compound & system & theory & remark & result \\
\hline
amorphous Ga-Zn-O with Ga:Zn = 2:1 & O atom (bonded to 1 Ga and 2 Zn; 3.21 Å from the defect) at an O vacancy with one H 3.5 Å away (charge -1; as H on metal; the missing O was bonded to 2 Ga and 1 Zn; the metals nearest to the vacant site are Ga at 1.3 Å, Ga at 1.8 Å, Zn at 2.1 Å, Ga at 3.2 Å and Ga at 3.5 Å) & LAK on r2SCAN geometries & such values missed their lab check; a learned potential made the glass; metals trap two of the electrons & C_Q(¹⁷O) 4.57 MHz \\
step Si2H6* + Cl* -> SiH3SiH2* + HCl* on Si-terminated tetragonal WSi2(112) at 8.0 Cl per nm² precoverage & 1.24 nm² surface supercell & harmonic transition-state theory on rev-vdW-DF2 & this method missed its lab check on clean surfaces' barriers; the surface itself rearranges; the layer rearranges into a lower form than its reference; the layer has a lower arrangement that the search missed; the barrier may be too high, as the path starts above the reactants' lowest state; the layer rearranges into a higher form than its reference, and a lower one may exist; may include a further rebuilding of the surface & log10 of the forward rate constant in site⁻¹ s⁻¹ at 200 °C and unit coverages -9.9; log10 of the forward rate constant in site⁻¹ s⁻¹ at 300 °C and unit coverages -6.2; log10 of the forward rate constant in site⁻¹ s⁻¹ at 400 °C and unit coverages -3.5 \\
hydroxylated (0001) surface of wurtzite ZnO with 5.6 bridging OH groups per nm² & surface O atom (bonded to 2 Zn, and to Zn of the adsorbate; 0.3 Å above the adsorbate-free surface's top heavy atom) beside the adsorbed product of the step O-ZnEt* + OH → O-Zn(OH)* + Et (earlier: ZnEt2 binds at O-H and loses Et as C2H6), areal coverage of 0.92 per square nanometer & r2SCAN+rVV10 & the slab has an unscreened polarization field; the product may have lower forms & shortest O–Zn bond length 1.97 angstrom; longest O–Zn bond length 2.13 angstrom; O–Zn(ads) bond length 1.82 angstrom \\
protonolysis channel of the gas-phase VCl4 + (CH3)3CNH2 reaction leading to V((CH3)3CNH)Cl3 + HCl & - & ωB97X-D3(BJ) & - & distance between the V and Cl atoms of the reacting bond in the first reactant 2.12 angstrom; Mayer bond order (MBO) of the reactive V–Cl bond in the first reactant 1.20; V Hirshfeld charge (first reactant) 0.34 e; length of the hydrogen–nitrogen bond that reacts in the second reactant 1.02 angstrom; MBO of the reacting H–N bond in reactant 2 0.99 \\